Computed values

Compound & Space group & System & Method & Remark & Result \\
\hline
theta-alumina & C2/m, No. 12 & interstitial Co (Co$_{\mathrm{i}}$) diffusion, path: the lowest for long-range travel along one line, charge 0 & PBEsol & a rival form or path lies close; the supercell may bias an open shell's anisotropy; not checked against measurements & slope of the migration barrier with tensile biaxial strain in the (001) plane -37 meV/%; slope of the migration barrier with tensile strain under uniaxial stress along [100] 3 meV/% \\
anatase titanium dioxide & - & interstitial Ag (Ag$_{\mathrm{i}}$) diffusion, path: the lowest for long-range travel, charge +2 & r2SCAN & the supercell may bias an open shell's anisotropy; not checked against measurements & slope of the migration barrier with tensile biaxial strain in the (001) plane 41 meV/%; slope of the migration barrier with tensile strain under uniaxial stress along [100] (minimum over orientations) -96 meV/%; slope of the migration barrier with tensile strain under uniaxial stress along [100] (maximum over orientations) 129 meV/% \\
monoclinic zirconia & P2$_1$/c, No. 14 & interstitial Ta (Ta$_{\mathrm{i}}$) diffusion, path: the lowest for long-range travel along one line, charge +2 & HSE06 & a rival form or path lies close; the supercell may bias an open shell's anisotropy; not checked against measurements & slope of the migration barrier with tensile biaxial strain in the (001) plane -96 meV/%; slope of the migration barrier with tensile strain under uniaxial stress along [100] 17 meV/% \\
Si2N2O & Cmc21 & Cr migration by the interstitial mechanism, path: the lowest for long-range travel along one line, charge +1 & r2SCAN & the supercell may bias an open shell's anisotropy; not checked against measurements & slope of the migration barrier with tensile biaxial strain in the (001) plane -90 meV/%; slope of the migration barrier with tensile strain under uniaxial stress along [100] -2 meV/% \\
cubic Y2O3 & Ia-3 & Fe migration by the interstitial mechanism, path: the lowest for long-range travel, charge 0 & PBEsol & a rival form or path lies close; the supercell may bias an open shell's anisotropy; not checked against measurements & slope of the migration barrier with tensile biaxial strain in the (001) plane (minimum over orientations) -52 meV/%; slope of the migration barrier with tensile biaxial strain in the (001) plane (maximum over orientations) 14 meV/%; slope of the migration barrier with tensile strain under uniaxial stress along [110] (minimum over orientations) -51 meV/%; slope of the migration barrier with tensile strain under uniaxial stress along [110] (maximum over orientations) 48 meV/% \\